{"formula": "Mo3N2", "sg": "R-3c, #167", "case": "(10-11) surface, 8.3 Å slab", "xc": "r2SCAN+SOC", "electronic DOS in a window of about ±0.2 eV centered on the Fermi energy [states/eV per atom]": 0.640}
{"formula": "MgSc3Ni2", "sg": "P4/mmm", "case": "(110) surface, 8.9 Å film", "xc": "DFT (LDA)", "electronic DOS in a window of about ±0.2 eV centered on the Fermi energy [states/eV per atom]": 0.843}
{"formula": "Al5CoRu4", "sg": "P4/mmm, #123", "xc": "N12", "electronic DOS in a window of about ±0.2 eV centered on the Fermi energy [states/eV per atom]": 0.740}
{"formula": "Co2AlGe2", "case": "(0001) film, about 9 Å thick (on the ordered crystal's own axes), with Si for the outermost Ge", "xc": "DFT-HSE06", "electronic DOS in a window of about ±0.2 eV centered on the Fermi energy [states/eV per atom]": 0.196}
{"formula": "RhWNb6", "sg": "I4/mmm, #139", "case": "(100) surface, 11.4 Å slab", "xc": "rev-vdW-DF2", "electronic DOS in a window of about ±0.2 eV centered on the Fermi energy [states/eV per atom]": 1.030}
{"formula": "La2Mg2Sb2N", "sg": "I4/mmm, #139", "case": "(001) surface, 8.0 Å slab", "xc": "vdW-DF3-opt2", "electronic DOS in a window of about ±0.2 eV centered on the Fermi energy [states/eV per atom]": 0.425}
{"formula": "SnZnAu2Sr", "sg": "I-4m2, #119", "case": "(100) surface, 6.6 Å slab", "xc": "DFT-HSE06", "remark": "doubtful", "electronic DOS in a window of about ±0.2 eV centered on the Fermi energy [states/eV per atom]": 0.399}
{"formula": "In3AuSr3Ge2", "sg": "P-62m, #189", "xc": "DFT-r2SCAN", "electronic DOS in a window of about ±0.2 eV centered on the Fermi energy [states/eV per atom]": 0.218}
{"formula": "Al4Cu2Fe", "sg": "I4/mmm, #139", "case": "(101) surface, 7.6 Å slab", "xc": "WC", "electronic DOS in a window of about ±0.2 eV centered on the Fermi energy [states/eV per atom]": 0.595}
{"formula": "NiPtFeMo", "case": "(100)-oriented film, about 7 Å thick, with ruthenium in place of the outermost iron", "xc": "DFT-r2SCAN", "remark": "doubtful", "electronic DOS in a window of about ±0.2 eV centered on the Fermi energy [states/eV per atom]": 0.930, "DOS spin polarization near EF [%]": -17.18, "maximum local spin moment [μB]": 2.780}
{"formula": "Mg6RhAg", "sg": "I4/mmm", "xc": "DFT-PBEsol", "electronic DOS in a window of about ±0.2 eV centered on the Fermi energy [states/eV per atom]": 0.338, "modulus of rigidity (Hill average) [GPa]": 31.82, "VRH-averaged elastic modulus E [GPa]": 79.88, "elastic constant C11 [GPa]": 105.0, "elastic constant C12 [GPa]": 26.75, "elastic constant C13 [GPa]": 43.64}
{"formula": "CaIn2Ir4Sn4", "case": "(001) film, about 14 Å thick (on the ordered crystal's own axes), with Ge for the outermost Sn", "xc": "DFT (LDA)", "electronic DOS in a window of about ±0.2 eV centered on the Fermi energy [states/eV per atom]": 0.442}
{"formula": "Zn3CuSc3Si2", "sg": "P-62m, #189", "case": "(10-10) surface, 16.6 Å slab", "xc": "DFT-PBEsol", "electronic DOS in a window of about ±0.2 eV centered on the Fermi energy [states/eV per atom]": 0.440}
{"formula": "AgTi3Te6", "sg": "R-3, #148", "case": "(10-10) surface, 7.6 Å slab", "xc": "DFT-PBEsol", "electronic DOS in a window of about ±0.2 eV centered on the Fermi energy [states/eV per atom]": 0.707}
{"formula": "Pd5AuIn6", "sg": "P2/m", "case": "(001) surface, 14.0 Å film", "xc": "DFT-HSE06", "electronic DOS in a window of about ±0.2 eV centered on the Fermi energy [states/eV per atom]": 0.275}
{"formula": "PbYb", "sg": "P4/mmm, #123", "case": "(101) surface, 13.8 Å slab", "xc": "DFT-HSE06", "electronic DOS in a window of about ±0.2 eV centered on the Fermi energy [states/eV per atom]": 0.378}